Calculated properties

Within DFT (r2SCAN), interstitial C at the Σ5 (310)[001] symmetric tilt grain boundary in bcc Mo (one C atom per 0.31 nm² of GB area, tension normal to the GB at 0 K, lateral lattice parameters fixed, 52-site bicrystal, minimum width 5.2 Å, GB spacing 13 Å) is found to have a mean lateral stress at maximum σ<sub>n</sub>, tensile stresses positive of 18.3 GPa and a shear stress acting on the interface plane at the normal-stress maximum of 0.0 GPa.

Within DFT (r2SCAN), a perfect crystal of CsCl-type NiAl (pulled normal to (112) at 0 K with the lateral lattice held and no shear, in its smallest cell, which allows no slip) is found to have a mean lateral stress at maximum σ<sub>n</sub>, tensile stresses positive of 14.9 GPa.